| Crystal | Symmetry | Case | Theory | Result |
|---|---|---|---|---|
| SrScSi4N7 | P63mc | n-type conduction | r2SCAN with spin–orbit coupling | Seebeck coefficient α for a doping density of 1e+18/cm³ at 900 K -778 μV K⁻¹; Seebeck coefficient α for a doping density of 1e+19/cm³ at 900 K -580 μV K⁻¹; Seebeck coefficient α for a doping density of 1e+20/cm³ at 900 K -383 μV K⁻¹; Seebeck coefficient α for a doping density of 1e+21/cm³ at 900 K -196 μV K⁻¹ |
| ordered AgGa0.5Al0.5O2 | P-3m1 | - | r²SCAN | r2SCAN band gap at 300 K 1.20 eV |
| RbSmS2 | R-3m | at 300 K | r2SCAN+rVV10 | median MFP of heat-carrying phonons 25 nm; median speed of heat-carrying phonons 2.1 km s⁻¹; median τ of heat-carrying phonons 12 ps |
| SrBiO2Cl | Cmcm | - | r²SCAN | Sr phonon band center 131 cm^-1; Bi phonon band center 119 cm^-1; O phonon band center 400 cm^-1; Cl phonon band center 109 cm^-1 |
| PdTi2S6 | P-1 | at 600 K | r2SCAN+rVV10 | median heat-carrier speed in the most thermally conductive direction 2.9 km s⁻¹; κ-weighted median phonon lifetime for transport along the most conductive direction 3.2 ps |
| SrDy2O4 | Pnma | at 300 K | r²SCAN | force from third-order IFCs as % of that from second-order IFCs at classical thermal displacements 15; percent 4-phonon contribution to τ⁻¹ of heat-carrying phonons 9; tunnelling contribution as a percentage of thermal conductivity 9 |
| Dion–Jacobson CsBiNb2O7 | - | - | r²SCAN | elastic modulus c44 68.2 GPa; elastic modulus c55 29.4 GPa; elastic modulus c66 31.0 GPa |
| ZnMnGa4S8 | C2 | - | r²SCAN | mass-specific isochoric heat capacity at 298 K 0.474 J/g·K |